According to PBE, GaInS₃ (Cmc2₁) has a ΔHf of -0.63 eV/atom.
At the r2SCAN level, Bi₂SeS₂ (P-3m1) shows a ΔHf of -0.39 eV/atom.
According to r2SCAN, Pd₂Sb (Pnma) has a ΔHf of -0.41 eV/atom.
At the r2SCAN+U level, VPdKF₆ (R3) shows a ΔHf of -2.58 eV/atom.
At the r2SCAN+rVV10 level, TiHfN₂Cl₂ (P2₁/m) shows a ΔHf of -2.02 eV/atom.
According to r2SCAN, NiCo₃Mn₂Si₂ (Pn-3m) has a ΔHf of -0.49 eV/atom.
According to r2SCAN, AlSi₂O₅F (P1) has a ΔHf of -3.20 eV/atom.
At the r2SCAN+rVV10 level, MnK₂Se₂ (Ibam) shows a ΔHf of -1.29 eV/atom.